We ran transition-state theory on r2SCAN+rVV10 on the etch step (*NH)(*O)2SiF + CH3F(g) → (*O)2SiF2···*NH(CH3) (CH3F adding across the Si-N back bond; NH in place of one of the site's O neighbours) on α-cristobalite SiO2(101) with 4.9 single Si-OH groups per nm² (1.63 nm² cell) (remark: this method missed its lab check on barriers) and found that its log10 of the rate of passing over the activation barrier in s⁻¹ per available site, gas reactant at 1 Torr, 25 °C is -35.4, its log10 of the rate of passing over the activation barrier in s⁻¹ per available site, gas reactant at 1 Torr, 250 °C is -19.6, its log10 of the rate of passing over the activation barrier in s⁻¹ per available site, gas reactant at 1 Torr, 600 °C is -10.9, its log10 of the unimolecular rate constant in s⁻¹ at 25 °C, adsorbed state to transition state is -30.5, its log10 of the unimolecular rate constant in s⁻¹ at 250 °C, adsorbed state to transition state is -12.5 and its log10 of the unimolecular rate constant in s⁻¹ at 600 °C, adsorbed state to transition state is -2.9.